DFT results

compound	space group	functional	remark	result
Th4TiGe4MoN14	Cm	HSE	-	average volume per atom 14 Å3/atom
WS2	P6_3/mmc	HSE06+D3	with a line 89% as strong at 376 cm⁻¹	HSE06 Raman shift of the most intense line 449 1/cm